First-principles data

crystal	case	method	remark	net Mo GPC at 200 °C [atoms/nm²]
thermal atomic layer deposition of Mo on Mo(111) using Mo((CH₃)₃CN)2(N(CH₃)₂)2 followed by H₂O	doses: 10 Pa for 2 s then 100 Pa for 10 s, with 5 s purges	a mean-field microkinetic model on rev-vdW-DF2 (worse than guessing on published processes)	this model missed its lab check; the model has no sink for the precursor's carbon, so any that stays limits growth; saturation is unsure, as dense layers rebuild the surface; no growth of Mo, with solid MoO2 favoured; that may be false, as this functional puts deposition too far uphill	0.093